First-principles data

When tetragonal BAl₂PAs₂ in I-4m2 is calculated with DFT (PBEsol) (remark: doubtful), the mean electronic dielectric constant ε∞ is 10.36, the κl,avg (300 K) is 44.15 W m⁻¹ K⁻¹, the 300 K lattice thermal conductivity (LTC) transverse to the c axis is 51.38 W m⁻¹ K⁻¹, the orientation-averaged phonon thermal conductivity at 300 K for isotopically pure material is 44.78 W m⁻¹ K⁻¹ and the mean long-wavelength refractive index is 3.218.
When SrAl2Te2Se2 in Pnc2 is calculated with DFT (PBEsol), the mean electronic dielectric constant ε∞ is 6.772 and the mean long-wavelength refractive index is 2.602.
We ran DFT (PBEsol) on tetragonal Ba₂ZrTiN₄ in P4mm (remark: doubtful: two programs disagree under PBEsol) and found that its mean electronic dielectric constant ε∞ is 9.585 and its mean long-wavelength refractive index is 3.096.
We ran DFT (PBEsol) on orthorhombic K₂NaI₃ in Immm and found that its mean electronic dielectric constant ε∞ is 3.111 and its mean long-wavelength refractive index is 1.764.
When K2CdSiS4 in C2 is calculated with SG4, the mean electronic dielectric constant ε∞ is 4.352 and the mean long-wavelength refractive index is 2.086.
We ran DFT (PBEsol) on monoclinic CaPbCdO₂ICl in Cm and found that its mean electronic dielectric constant ε∞ is 4.929 and its mean long-wavelength refractive index is 2.220.
We ran DFT (r2SCAN) on monoclinic YAgSn₂S₄ in P2/m (-1% uniaxial strain along [001]) (remark: doubtful) and found that its mean electronic dielectric constant ε∞ is 10.94 and its mean long-wavelength refractive index is 3.308.
We ran DFT (r2SCAN) on orthorhombic CaGa₂Te₄ in Cccm (remark: doubtful) and found that its mean electronic dielectric constant ε∞ is 8.697 and its mean long-wavelength refractive index is 2.949.
When CaGaAsO in P63mc (on the lattice of CaAlAsO) is calculated with DFT (r2SCAN) (remark: doubtful: two programs disagree under PBEsol), the mean electronic dielectric constant ε∞ is 6.929, the mean long-wavelength refractive index is 2.632 and the double refraction (ne − no) is -0.577.
When monoclinic Ca₅As₅P₃ in Cm is calculated with DFT (PBEsol) (remark: doubtful), the mean electronic dielectric constant ε∞ is 11.31 and the mean long-wavelength refractive index is 3.363.
We ran DFT (PBEsol) on tetragonal CuGa₃P₂S₂ in P-4m2 (remark: doubtful) and found that its mean electronic dielectric constant ε∞ is 10.01 and its mean long-wavelength refractive index is 3.164.
When monoclinic In₄TeS₃ in Pm is calculated with DFT (PBEsol) (remark: doubtful), the mean electronic dielectric constant ε∞ is 12.87 and the mean long-wavelength refractive index is 3.587.
When orthorhombic CdPb₂S₃ in Immm (+0.8% biaxial strain in the (001) plane) is calculated with DFT (PBEsol) (remark: doubtful), the mean electronic dielectric constant ε∞ is 14.36 and the mean long-wavelength refractive index is 3.790.
When monoclinic RbCsAg₂Au₂P₂ in C2 is calculated with r2SCAN+D3(BJ)-ATM (remark: doubtful), the mean electronic dielectric constant ε∞ is 8.353 and the mean long-wavelength refractive index is 2.890.
We ran DFT (PBEsol) on tetragonal CaCd₂ZnTe₄ in I-4 (remark: doubtful) and found that its mean electronic dielectric constant ε∞ is 7.448, its κl,avg (300 K) is 1.224 W m⁻¹ K⁻¹, its 300 K lattice thermal conductivity (LTC) transverse to the c axis is 1.331 W m⁻¹ K⁻¹, its c-axis phonon thermal conductivity κph at T = 300 K is 1.009 W m⁻¹ K⁻¹, its orientation-averaged phonon thermal conductivity at 300 K for isotopically pure material is 1.232 W m⁻¹ K⁻¹ and its mean long-wavelength refractive index is 2.729.
When Si2CN4 in Aea2 (+1% biaxial strain in the (001) plane, other dimensions held) is calculated with EV93, the mean electronic dielectric constant ε∞ is 3.409 and the mean long-wavelength refractive index is 1.846.